Calculated properties

Task: estimate the r2SCAN result for interstitially incorporated Al in H-containing amorphous SiBCN (8% H) (+1 charge state, Fermi level at the middle of the gap, averaged over supercells using the most stable site in each) (remark: not checked against measurements; the glass is a bond-switching model; the guest binds to a flaw of the glass in some cells; the glass settled further in some cells).
Answer: E_sol (ref. bulk Al) -2.28 eV and solution energy relative to an isolated Al atom -5.87 eV

Task: estimate the ωB97M-V//r²SCAN+rVV10 result for NF3 adsorbed on amorphous SiO2 with 4.1 OH per nm² (coverage 0.69 per nm², reacted: split into NOF (with O from the surface, unbound) and 2 × F (on Si), 2 F-N bonds opened) (remark: the same calculation in r2SCAN+rVV10 missed its lab check; one small patch, and a learned potential made the glass; the surface is metastable, as it has a lower form; other products may be lower).
Answer: reactive chemisorption energy, gas-phase reference (negative = exothermic) -4.47 eV